- H interstitial in amorphous In-Ga-Zn-O (In:Ga:Zn = 2:1:3), Fermi level at the conduction band edge, relative to ½H₂: HSE06 (relaxed in HSE06) (remark: a learned potential made the glass; the activation energy is too high, to judge by measurements) standard deviation over samples of the lowest formation energy plus long-range migration barrier (charge +1) 0.11 eV
- amorphous gallium zinc oxide (Ga:Zn = 1:2 in atomic ratio) with interstitial hydrogen, Fermi level at the conduction band edge, relative to ½H₂: r²SCAN (remark: a learned potential made the glass; the activation energy is too high, to judge by measurements) standard deviation over samples of the lowest formation energy plus long-range migration barrier (charge +1) 0.13 eV
- interstitial H in amorphous Ga-Zn oxide (Ga:Zn = 5:1), Fermi level at the conduction band minimum, against ½H2: HSE06 (relaxed in HSE06) (remark: a learned potential made the glass; the activation energy is too high, to judge by measurements) standard deviation over samples of the lowest formation energy plus long-range migration barrier (charge +1) 0.14 eV
- O vacancy in amorphous In–Ga–O with a cation ratio In:Ga of 1:1, Fermi level at the conduction band edge, relative to ½O₂: r²SCAN (remark: a learned potential made the glass; not checked against measurements) standard deviation over samples of the lowest formation energy plus long-range migration barrier (charge +2) 0.20 eV
- oxygen vacancy point defect in non-crystalline Ga₂O₃, Fermi level at the conduction band edge, relative to ½O₂: HSE06 (remark: a learned potential made the glass; not checked against measurements) standard deviation over samples of the lowest formation energy plus long-range migration barrier (charge +2) 0.30 eV
- oxygen vacancy (V_O) in amorphous indium gallium zinc oxide with In:Ga:Zn = 4:2:3, Fermi level at the conduction band edge, relative to ½O₂: DD-PBE0 (remark: a learned potential made the glass; not checked against measurements) standard deviation over samples of the lowest formation energy plus long-range migration barrier (charge +2) 0.19 eV
- oxygen vacancy (V_O) in amorphous indium gallium zinc oxide with In:Ga:Zn = 1:4:1, Fermi level at the conduction band edge, relative to ½O₂: HSE06 (relaxed in HSE06) (remark: a learned potential made the glass; not checked against measurements) standard deviation over samples of the lowest formation energy plus long-range migration barrier (charge +2) 0.31 eV
- hydrogen interstitial in melt-quenched amorphous InGaZnO₄ (270 K/ps), Fermi level at the conduction band edge, relative to ½H₂: r²SCAN (remark: a learned potential made the glass; the activation energy is too high, to judge by measurements) standard deviation over samples of the lowest formation energy plus long-range migration barrier (charge +1) 0.12 eV